Simulation summary

| Formula | Case | Functional | Remark | Result |
|---|---|---|---|---|
| α-cristobalite SiO2(101) surface with 4.9 single silanols/nm² | etch step (*O)3Si(CF3) + HF(g) → (*O)2SiF(CF3) + *OH (HF breaking the Si-O back bond), 1.63 nm² cell | HSE06-D3(BJ)//r2SCAN+rVV10 | r2SCAN+rVV10 missed its lab check on barriers | E(TS) − E(adsorbed reactants) 1.53 eV; ΔE‡ measured from the separated reactants 1.04 eV; Ea,rev 1.30 eV |
| Si(111) with one Cl bonded to every outermost Si atom | etch step H(g) → H (on the site's own Si), with the surface's Si-Si (the named bond) parted (the first reaction of H• near the Si-Si back bond of (*Si)2SiCl2; once the site has reacted with 1 Cl2), 1.15 nm² cell | HSE06-D3(BJ)//r2SCAN+rVV10 | this method missed its lab check on barriers; an adsorbed atom starts beneath the surface; another bond may react more easily; includes the strain of a crowded layer; semilocal DFT tends to lower or remove radicals' barriers; the path was followed in a higher electronic state | forward activation barrier starting from the adsorbed reactant 0.19 eV; energy of the TS referenced to the separated reactants 0.17 eV; max_(i<j) (Ej − Ei) along the reaction path 0.19 eV |